DFT results

- Sb substituting for Si at the coincidence interface of C54 TiSi2(001) with Ta-terminated WC-type TaN(0001), one solute atom per 1.38 nm², matched at 7:19 surface cells, rotated by 4.2°, TaN strained by -1.2% and -1.8%, with a the shortest axis and c the longest: r²SCAN (remark: not checked against measurements; an idealized interface, with no sites tried inside the TaN; the host has moments that may be an artifact; the conductor would break within itself first) free-surface segregation energy from a substitutional site in bulk TiSi₂ (negative if bound), solute on the TiSi₂ fracture surface -1.66 eV